Calculated properties

Crystal; Space group; Case; Method; Remark; Formation energy per atom [eV per atom]
Cr3FeCo4; Fmm2, no. 42; -; PET-OMat-S (machine-learned potential); -; 0.0
Cs2HOCl; P21/m; -; r²SCAN+rVV10; -; -1.8
Cs4Au4I7Br5; Cmm2; -; PET-MAD-S 1.6 (machine-learned potential); -; -1.1
In2AlGa5B2P10; Cm; -; PET-OMat-S (machine-learned potential); -; -0.2
TaMo6; I4/mmm, no. 139; -; r²SCAN+SOC; doubtful: it includes the strain energy of another functional's geometry; -0.1
Ba3CaAg4Se2Te2F4; I4mm; -; optB88-vdW; doubtful: it includes the strain energy of another functional's geometry; -2.2
Zr4SiC2; Cmcm; -; r²SCAN+SOC; doubtful: it includes the strain energy of another functional's geometry; -0.9
NbSe4; P4/mcc; -; mBEEF; doubtful: it includes the strain energy of another functional's geometry; -0.5
CoCu2Al; C2/m; -; r²SCAN+rVV10; doubtful: it includes the strain energy of another functional's geometry; -0.1
MnFe2Co3; Cmmm, no. 65; -; r²SCAN; doubtful: it includes the strain energy of another functional's geometry; -0.1
La4CoBi2; Cmmm, no. 65; -; BEEF-vdW; -; -0.6
NdBiSbO4I; I4/mmm, no. 139; -; r²SCAN; doubtful: it includes the strain energy of another functional's geometry; -2.1
Au5Ag2Cu; I4/mmm, no. 139; -; HSE06; doubtful: it includes the strain energy of another functional's geometry; -0.1
Ag4CdGe2S7; Cc, no. 9; -; LDA; doubtful: it includes the strain energy of another functional's geometry; -0.3
SnGe3Se3Te; Cm, no. 8; -; PET-OMat-S (machine-learned potential); -; -0.2
Sc5BiSe4; Immm, no. 71; -; r²SCAN; -; -1.6
Cs2GeF2Cl4; I4/mmm, no. 139; -; LDA; doubtful: it includes the strain energy of another functional's geometry; -2.1
In8Te2Se3S3; Cm, no. 8; 2D sheet, 1 layer; MS1; doubtful: it includes the strain energy of another functional's geometry; -0.5
K2FeRuS6; R3m; -; r²SCAN-L; -; -0.6
Sc2IrAl; P4/mmm, no. 123; -; HSE06; doubtful: it includes the strain energy of another functional's geometry; -0.9
SrScCuTe3; Cmcm, no. 63; -; r²SCAN; -; -1.3
Pt6Cu2Zn; Fmmm, no. 69; -; AM05; doubtful: it includes the strain energy of another functional's geometry; -0.2
In3Ga2As4Sb; Cm, no. 8; -; PET-OMat-S (machine-learned potential); -; -0.2
Rb2NiCl5; I4mm; -; LDA; doubtful: it includes the strain energy of another functional's geometry; -1.5
Ge4Sn; C2/m, no. 12; -; r²SCAN; -; 0.0
ZnInNO; Pca2_1, no. 29; -; PBEsol; -; -0.7
Ti2Sn3Se10; C2/m, no. 12; 2D sheet, 1 layer; r²SCAN+D3(BJ); -; -0.6
Mg2Cr2O7; C2/m, no. 12; -; r²SCAN+rVV10; -; -2.4
Mg6In2Ga; P-62m, no. 189; -; r²SCAN; -; -0.1
In2GaTe3; C2/m; -; SCAN; doubtful: it includes the strain energy of another functional's geometry; -0.3
Cd2Si2AsP3; C2, no. 5; -; r²SCAN+D4; doubtful: it includes the strain energy of another functional's geometry; -0.3
Ca3HfTi2Ir3Ga3; Imm2, no. 44; -; vdW-DF; doubtful: it includes the strain energy of another functional's geometry; -0.4